RPBE gives the (001) surface of PdTl5Pb2 (I4/m) (remark: relaxed again to a volume 12% larger than its try's) a H adsorption energy (RPBE) of 0.46 eV.